First-principles data

At the ωB97X-D3(BJ) level, the reactant complex of the gas-phase protolysis MoO2Br2 + CH3OH → MoO2(CH3O)Br + HBr (singlet) shows a Mo-Br distance (bond that the reaction breaks) of 2.45 Å, a Mo-Br Mayer bond order (bond that the reaction breaks) of 0.93, a H-O distance (bond that the reaction breaks) of 0.97 Å, a H-O Mayer bond order (bond that the reaction breaks) of 0.94, a Mo-O distance (bond that the reaction forms) of 2.40 Å and a Mo-O Mayer bond order (bond that the reaction forms) of 0.25.
At the ωB97M-V//ωB97X-D3(BJ) level, gaseous AsCl2(SH) (name: dichloro(sulfanyl)arsine) shows a As 4p share of the extra electron's orbital in the relaxed anion of 69 %, a S 3p share of the extra electron's orbital in the relaxed anion of 16 %, a Cl 3p share of the extra electron's orbital in the relaxed anion of 12 % and a root-mean-square radius of the extra electron's orbital in the relaxed anion of 1.9 Å.
According to r2SCAN+rVV10, a surface Mo atom (bonded to H and 10 Mo, and to 2 C of the adsorbate; 0.1 Å above the adsorbate-free surface's top heavy atom) beside intact adsorbed acetylacetone (enol) on bare Mo(110) slab (0.89 nm⁻² coverage) has a bond length Mo-H of 2.04 Å, a shortest bond length Mo-Mo of 2.70 Å, a longest bond length Mo-Mo of 3.17 Å, a shortest bond length Mo-C (to the adsorbate) of 2.40 Å and a longest bond length Mo-C (to the adsorbate) of 2.55 Å.
According to hybrid DFT (HSE06), a Si dangling bond (backed by two N and one O) with added OH near the interface of Si4O5N2 on Si(001) (4.1 Å deep in a-Si4O5N2, measured from interface 1) (remark: one site in one model) has a net spin moment (charge state 0) of 0.00 μB.
According to one-shot HSE06 on r2SCAN+rVV10 orbitals and geometries, an unsupported (210) nanosheet of 26 cation layers taken from cubic rock-salt MgO (Fm-3m) (unpassivated) (remark: not checked against measurements; the k-mesh can miss a band edge) has an ionisation energy (mean of both faces) of 6.41 eV, an electron affinity (mean of both faces) of 1.63 eV and a computed band gap (counting any surface states) of 4.78 eV.
At the DFT-PBEsol level, the Σ3 asymmetric tilt GB in fcc Al, (33-1) plane of one grain facing (1 1 13) of the other, tilt axis [1-10] (remark: not checked against measurements; a lower structure may exist; the cut leaves faces that lie above the crystal's plain ones) shows a work of separation of 1.99 J/m².
At the r2SCAN ΔSCF level, V_O-S_O in wurtzite ZnO (P63mc) (charge +2, atom: Zn with 2 O at 1.87 Å and 1 S at 2.21 Å, 2.2 Å from the defect) (remark: such values missed their lab check, which had only other elements) shows a core-level Zn 2p binding-energy shift (relative to the perfect crystal) of 1.80 eV, an initial-state part of the Zn 2p shift (relative to the perfect crystal) of 2.35 eV and a final-state (screening) part of the Zn 2p shift (relative to the perfect crystal) of -0.55 eV.
At the detailed balance with unit sticking on optB88-vdW//rev-vdW-DF2 level, Co(Me-amd)2 adsorbed on Si-terminated CoSi2(111) (Me-amd: N,N'-dimethylacetamidinate) (remark: the same calculation in rev-vdW-DF2 missed its lab check on binding energies) shows a log10 of the desorption rate constant in s⁻¹ (200 °C) of -19.0, a log10 of the desorption rate constant in s⁻¹ (300 °C) of -11.6 and a log10 of the desorption rate constant in s⁻¹ (400 °C) of -6.5.